* beta-Ga2O3 in C2/m, Nb on Ga's site, octahedral Ga site, charge +1, 1 unpaired electron, no free-carrier scattering, 1e20 defects/cm³: HSE06 (partly with r²SCAN force constants) + T-matrix and Boltzmann transport (remark: the same calculation in r2SCAN missed its lab check on dopants that give free carriers; leaves out scattering by the defect's spin or reorientation; the longest shear waves are probably too slow) average phonon-defect relaxation rate 1/τ at 1 THz, mass mismatch only 0.0091 ns⁻¹
* wurtzite beryllium oxide in No. 186, lanthanum-for-beryllium substitution (La_Be), charge state +1, free-carrier scattering neglected, defect concentration 1 × 10²⁰ cm⁻³: HSE06 (partly with r²SCAN force constants) + T-matrix and Boltzmann transport (remark: the same calculation in r2SCAN missed its lab check on dopants that give free carriers) average phonon-defect relaxation rate 1/τ at 3 THz, mass mismatch only 41 ns⁻¹, average phonon-defect relaxation rate 1/τ at 4 THz, mass mismatch only 690 ns⁻¹, average phonon-defect relaxation rate 1/τ at 6 THz, mass mismatch only 110 ns⁻¹, average phonon-defect relaxation rate 1/τ at 8 THz, mass mismatch only 55 ns⁻¹, average phonon-defect relaxation rate 1/τ at 12 THz, mass mismatch only 48 ns⁻¹, average phonon-defect relaxation rate 1/τ at 16 THz, mass mismatch only 67 ns⁻¹
* ZnInGaO4 (indium gallium zinc oxide) in No. 160, boron-for-gallium substitution (B_Ga), ordered model, charge q = 0, n_def = 1×10²⁰ cm⁻³: r²SCAN + T-matrix and Boltzmann transport (remark: this method missed its lab check; the real, disordered material conducts heat much less well) average phonon-defect relaxation rate 1/τ at 1.5 THz, mass mismatch only 0.34 ns⁻¹, average phonon-defect relaxation rate 1/τ at 4 THz, mass mismatch only 3.6 ns⁻¹